Calculated properties

Cd3Hg3S2Te4 [Pm, no. 6], selenium atom occupying a tellurium lattice site (Se_Te) (site 2 of 4), 1 of 8 replaced
functional: r2SCAN meta-GGA
cell parameter a: 7.720 Å
length of lattice vector b: 4.468 Å
lattice parameter c: 10.96 Å
mean dopant–neighbour distance over the 4 closest atoms: 2.681 Å
ΔV/V (per-atom volumes): -1.617 %

MoNb4Ta3 [Im-3m, no. 229]
functional: r2SCAN meta-GGA
density: 11.87 g/cm³
mean nearest-neighbour distance: 2.842 Å
cell parameter a: 6.563 Å
mean bond length at the Mo site for 8-fold coordination: 2.842 Å
mean bond length at the Nb site for 8-fold coordination: 2.842 Å

SrSiAs2, (110) film, about 10 Å thick (on the ordered crystal's own axes), with Bi for the outermost As
functional: HSE06 hybrid DFT
ionization potential: 4.65 eV

Ag2BaTe2 (010) [Pnma, no. 62], thickness t = 9.2 Å
functional: DFT-LDA
conduction band minimum below the vacuum level: 3.45 eV